When Ca2In2O5 (Pmm2) is calculated with DFT-r2SCAN, the formation energy per atom is -2.30 eV per atom.
When Ti3NbN4 (P4/mmm) is calculated with MACE-MPA-0 (machine-learned potential), the formation energy per atom is -1.57 eV per atom.
We ran SevenNet-0 (machine-learned potential) on HfNb2CN2 (P3m1) and found that its formation energy per atom is -1.05 eV per atom.
When Na2SnMoO6 (R-3) is calculated with DFT-PBEsol, the formation energy per atom is -1.92 eV per atom.